First-principles data

Ta2VC3 (C2/m) (Immm order) was studied in r²SCAN, where its volume equals 10.5 Å³ per atom.

Within PBEsol+U, cubic lead titanate (Pm-3m) is found to have a bulk modulus of 186 GPa. When PbTiO3 (P4mm) is measured, the bulk modulus is 81.56 GPa.

WMoS6 (Amm2) was studied in rVV10, where its ρ equals 4.272 g/cm^3, its mean nearest-neighbour distance equals 2.252 angstrom, its unit-cell edge length a equals 4.651 angstrom, its b lattice parameter equals 4.376 angstrom, its c equals 18.03 angstrom and its average distance from the S site to its first coordination shell equals 2.326 angstrom.

SnSiC2 (P-4m2) (-1% biaxial strain in the (100) plane) was studied in PBEsol, where its static dielectric constant equals 12.2.

ScInAlN3 (Imm2) was studied in AM05 (remark: doubtful: it includes the strain energy of another functional's geometry), where its formation energy equals -1.04 eV/atom.

YInNi2O6 (R3) was studied in PET-OMat-S (machine-learned potential), where its stiffness matrix element C44 equals 57.10 GPa, its Poisson's ratio (Voigt–Reuss–Hill average) equals 0.290, its polycrystalline longitudinal elastic wave velocity v_l equals 5.389 km/s, its polycrystalline transverse sound velocity equals 2.929 km/s and its Debye temperature Θ_D from the average sound velocity equals 434.4 K.

Within PET-MAD-S 1.6+D3(BJ) (machine-learned potential), ordered InP0.5As0.5 (I-42d) (+0.8% biaxial strain in the (100) plane) is found to have a volume of 26.8 Å³ per atom.

NbW3C4 (Imm2) (-3% biaxial strain in the (100) plane) was studied in MACE-MPA-0 (machine-learned potential), where its E_strain equals 51.21 meV/atom and its ⟨σ_∥⟩ (tension positive) equals -26.16 GPa.